First-principles data

Calculations on HfCl4(ads) on a-SiO2, OH site density 4.1 /nm² (undissociated, 0.69 molecules/nm²) with rev-vdW-DF2//r2SCAN+rVV10 (remark: the same calculation in r2SCAN+rVV10 missed its lab check; distant slab atoms move, so it may depend on the cell's size; one small patch, and a learned potential made the glass; the surface is metastable, as it has a lower form) yield a binding energy to the surface (negative if bound) of -1.04 eV.